Calculations on an O atom (bonded to 1 In and 2 Ga; 2.41 Å from the defect) at an O vacancy (charge 0; the missing O was bonded to 2 In, 1 Ga and 1 Zn; nearest metals Ga at 1.6 Å, Zn at 1.7 Å, In at 2.5 Å, In at 3.2 Å and Ga at 3.8 Å) in a-InGaZnO4 at a low density of 5.24 g/cm³ with HSE06 on r2SCAN geometries (remark: such values missed their lab check; a learned potential made the glass) yield a quadrupole coupling C_Q of ¹⁷O of 4.02 MHz.